Simulation summary

Q: What does LAK on r2SCAN geometries give for an O atom (bonded to 1 In and 3 Zn at 1.96 to 2.17 Å) in amorphous oxide of In and Zn in the atomic ratio 1:2 (defect-free, melt-quenched sample 6) (remark: such values missed their lab check; a learned potential made the glass)?
A: The quadrupole coupling C_Q of ¹⁷O is -1.15 MHz.

Q: What does HSE06 on r2SCAN geometries give for an O atom (bonded to 2 In and 2 Zn; 2.95 Å from the defect) at an O vacancy with two H 3.6 and 3.9 Å away (charge +2; as one H on metal and a hydroxyl; the missing O was bonded to 1 In and 3 Zn; the metals nearest to the vacant site are Zn at 1.7 Å, Zn at 2.2 Å, Zn at 2.2 Å, In at 2.5 Å and Zn at 3.0 Å) in amorphous 2:1:3 indium-gallium-zinc oxide (remark: such values missed their lab check; a learned potential made the glass)?
A: The quadrupole coupling C_Q of ¹⁷O is 5.48 MHz.

Q: What does HSE06 on r2SCAN geometries give for an O atom (bonded to 2 In and 1 Ga; 3.05 Å from the defect) at an O vacancy (charge 0; the missing O was bonded to 2 In and 1 Ga; nearest metals In at 1.7 Å, Ga at 1.9 Å, In at 2.4 Å, In at 3.4 Å and In at 3.4 Å) in amorphous oxide of In and Ga in the atomic ratio 2:1 (remark: such values missed their lab check; a learned potential made the glass; it may ionize in a larger cell)?
A: The quadrupole coupling C_Q of ¹⁷O is 4.06 MHz.

Task: estimate the r²SCAN result for an O atom (bonded to 1 In and 3 Ga; 3.65 Å from the defect) at interstitial H (charge -1; as a hydroxyl; nearest metals Ga at 2.6 Å, In at 2.7 Å, Ga at 2.8 Å, Ga at 2.9 Å and Ga at 3.2 Å) in amorphous In-Ga oxide (In:Ga = 1:5) (remark: such values missed their lab check; a learned potential made the glass; metals trap two of the electrons, and in HSE06 such forms are almost never as stable as charge +1; includes a lasting rearrangement of the glass).
Answer: quadrupole coupling C_Q of ¹⁷O 0.89 MHz and field-gradient asymmetry η 0.42

Task: estimate the LAK on r2SCAN geometries result for an O atom (bonded to 1 In and 3 Ga; 2.84 Å from the defect) at an O vacancy holding one H (charge -1; as H on metal; the missing O was bonded to 3 In and 1 Ga; nearest metals Ga at 1.8 Å, In at 2.2 Å, In at 2.4 Å, In at 2.7 Å and Ga at 2.8 Å) in amorphous oxide of In and Ga in the atomic ratio 1:2 (remark: such values missed their lab check; a learned potential made the glass; metals trap two of the electrons, and in HSE06 such forms are almost never as stable as charge +1; includes a lasting rearrangement of the glass).
Answer: quadrupole coupling C_Q of ¹⁷O 4.31 MHz

Task: estimate the HSE06 on r2SCAN geometries result for an O atom (bonded to 1 In and 2 Zn; 1.99 Å from the defect) at interstitial H (charge +1; as a hydroxyl; nearest metals Zn at 2.4 Å, Zn at 2.6 Å, In at 2.7 Å, In at 2.9 Å and In at 2.9 Å) in amorphous oxide of In and Zn in the atomic ratio 2:1 (remark: such values missed their lab check; a learned potential made the glass).
Answer: quadrupole coupling C_Q of ¹⁷O -5.09 MHz

Q: What does LAK on r2SCAN geometries give for an O atom (bonded to 1 Ga and 2 Zn at 1.81 to 1.98 Å) (the higher in coupling of 2 such) in amorphous oxide of Ga and Zn in the atomic ratio 1:1 (defect-free, melt-quenched sample 5) (remark: such values missed their lab check; a learned potential made the glass)?
A: The quadrupole coupling C_Q of ¹⁷O is 4.87 MHz.

Q: What does LAK on r2SCAN geometries give for an O atom (bonded to 2 In and 1 Ga; 2.75 Å from the defect) at an O vacancy with one H 3.5 Å away (charge -1; as H on metal; the missing O was bonded to 2 In and 1 Zn; the metals nearest to the vacant site are In at 1.6 Å, Zn at 1.7 Å, Zn at 1.8 Å, In at 3.6 Å and Zn at 4.0 Å) in amorphous 2:1:2 indium-gallium-zinc oxide (remark: such values missed their lab check; a learned potential made the glass; metals trap two of the electrons, and in HSE06 such forms are almost never as stable as charge +1)?
A: The quadrupole coupling C_Q of ¹⁷O is 5.46 MHz.